Simulation summary

At the r²SCAN+rVV10 level, Ba3SnO in Imma shows a mean Bader atomic volume of barium of 28.9 Å3, a mean Bader atomic volume of tin of 57.6 Å3 and a mean Bader atomic volume of oxygen of 16.2 Å3.